DFT (PBEsol) gives Hf2Zr2C (P4/mmm) (1 + 1 superlattice) a ΔHf of -0.28 eV/atom.

MACE-MPA-0 (machine-learned potential) predicts that orthorhombic CaPd2Al (No. 59) has a Debye temperature (elastic) of 225.8 K.